Calculated properties

RbGeSi<sub>2</sub>As<sub>3</sub> (Cmc2<sub>1</sub>)
functional: DFT (r2SCAN)
cell volume per atom: 26.9 Å3/atom